Relaxed structures from a DFT study of S at the coincidence interface of Cu(111) with β-Si3N4(0001)

They can include metastable forms and reference structures, such as a clean host or a free molecule. Learned potentials proposed many of the starting structures, and made any amorphous part.

A slab (Cu60N32SSi24), relaxed in r2SCAN with the first 23 atoms held:
117
Lattice="7.5849 0 0 -3.7924 6.5687 0 0 0 37.65" pbc="T T F"
N 2.398 0.211 15.464
N 6.218 1.977 15.464
Si 0.215 2.674 15.516
N 0.006 4.386 15.549
N 2.779 4.402 15.464
Si -1.581 5.061 15.516
Si 1.384 5.423 15.516
Si 2.376 1.151 16.909
Si 5.415 1.488 16.909
N 1.024 2.183 16.947
N 3.798 2.197 16.91
Si 3.604 3.951 16.909
N -2.411 4.607 16.947
N 1.406 6.37 16.947
Cu 0.073 2.856 18.585
Cu -1.353 5.094 18.585
Cu 1.298 5.21 18.585
Cu 3.698 0.677 18.944
Cu 5.165 2.87 18.944
Cu 2.532 3.043 18.944
Cu 1.276 0.68 18.962
Cu 6.373 0.77 18.962
Cu 3.747 5.14 18.962
S -0.721 2.14 5.657
N 0.167 4.845 6.396
N 2.22 0.384 6.699
N 6.149 0.952 6.695
Si 0.906 3.309 6.771
N 2.499 4.302 6.829
Si -1.36 5.38 6.908
Si 1.655 5.822 6.853
Si 2.362 1.221 8.126
N 3.821 2.218 8.094
Si 3.599 3.912 8.127
N -2.346 4.59 8.109
Si 5.344 1.433 8.211
N 1.062 2.382 8.229
N 1.225 6.354 8.413
N 2.296 0.268 9.627
N 6.211 1.948 9.629
N 2.84 4.431 9.646
Si 0.177 2.693 9.66
N -0.039 4.395 9.679
Si -1.609 5.108 9.654
Si 1.381 5.371 9.75
Si 2.386 1.18 11.094
Si 5.379 1.501 11.105
N 0.996 2.211 11.118
N 3.793 2.189 11.088
Si 3.603 3.908 11.105
N -2.409 4.621 11.112
N 1.413 6.35 11.169
N 2.373 0.231 12.555
N 6.204 1.97 12.561
Si 0.199 2.68 12.582
N 0.002 4.393 12.6
N 2.794 4.392 12.569
Si -1.582 5.076 12.575
Si 1.394 5.412 12.61
Si 2.404 1.169 14.014
Si 5.382 1.51 14.018
N 1.006 2.185 14.034
N 3.797 2.193 14.041
Si 3.605 3.91 14.019
N -2.403 4.619 14.032
N 1.415 6.36 14.049
Cu 0.005 4.387 20.654
Cu -1.215 2.215 20.94
Cu 1.266 2.21 20.926
Cu -2.511 4.383 20.926
Cu 2.494 4.416 20.94
Cu -1.267 6.528 20.939
Cu 1.258 6.567 20.927
Cu 0.004 0.008 20.981
Cu 3.797 2.197 20.958
Cu 0.002 1.477 23.006
Cu 2.522 1.46 22.987
Cu 5.067 1.471 22.989
Cu -1.251 3.669 22.959
Cu 1.245 3.669 22.956
Cu 3.783 3.669 22.988
Cu -2.527 5.843 23.007
Cu -0.002 5.831 22.959
Cu 2.52 5.85 23.005
Cu 3.792 0.737 25.037
Cu -0.002 2.936 25.049
Cu 2.516 2.93 25.035
Cu 5.053 2.938 25.036
Cu 1.253 5.12 25.049
Cu 1.254 0.742 25.061
Cu 6.319 0.737 25.062
Cu -1.266 5.116 25.051
Cu 3.79 5.125 25.061
Cu 2.519 0.011 27.103
Cu 5.047 0.011 27.11
Cu 7.575 0.013 27.141
Cu -1.272 2.205 27.1
Cu 1.253 2.206 27.111
Cu 3.782 2.202 27.096
Cu -2.535 4.394 27.112
Cu -0.01 4.392 27.124
Cu 2.517 4.394 27.1
Cu 2.497 1.464 29.137
Cu 5.06 1.466 29.137
Cu 3.777 3.684 29.137
Cu -0.016 1.512 29.185
Cu -1.263 3.674 29.186
Cu 1.235 3.676 29.188
Cu -2.512 5.839 29.184
Cu -0.015 5.836 29.186
Cu 2.483 5.834 29.186
Cu 1.248 0.745 31.134
Cu 6.308 0.742 31.135
Cu 3.779 0.786 31.123
Cu 2.553 2.912 31.123
Cu 5.005 2.912 31.122
Cu 3.782 5.126 31.135
